[revTPSS] ordered Mg0.4Cd0.2Zn0.4Te (I-4m2, No. 119) (remark: doubtful: it includes the strain energy of another functional's geometry): energy of formation = -0.57 eV/atom
[PET-OMat-S (machine-learned potential)] Mo8Al (I4/mmm, No. 139): energy of formation = -0.06 eV/atom
[r²SCAN+D3(BJ)] InSnO3 (P-31m): energy of formation = -1.64 eV/atom
[OFR2] Sc3Lu3P2As3Sb (Cm, No. 8) (remark: doubtful: it includes the strain energy of another functional's geometry): energy of formation = -1.47 eV/atom
[GGA-PBEsol] Cu3Al2Ni (Pmmm, No. 47): energy of formation = -0.33 eV/atom
[HSE] ordered Sc2CS0.5Te0.25Se0.25 (Imm2, No. 44) (remark: doubtful: it includes the strain energy of another functional's geometry): energy of formation = -1.36 eV/atom
[HSE] ordered Zn0.25Cd0.75Te (Pm-3m, No. 221): energy of formation = -0.34 eV/atom
[LDA] Ca5Ga4Sn (P4/mmm) (remark: doubtful: it includes the strain energy of another functional's geometry): energy of formation = -0.51 eV/atom
[PET-OMat-S (machine-learned potential)] Ni2PdCoFe4 (I4/mmm, No. 139): energy of formation = -0.01 eV/atom
[rSCAN] Pb3GeS2Se2 (Cmmm, No. 65) (remark: doubtful: it includes the strain energy of another functional's geometry): energy of formation = -0.50 eV/atom
[GGA-PBEsol] PtCdIn (P4/nmm): energy of formation = -0.34 eV/atom
[GGA-PBEsol] ZnMn8Ta3 (P3m1, No. 156): energy of formation = -0.22 eV/atom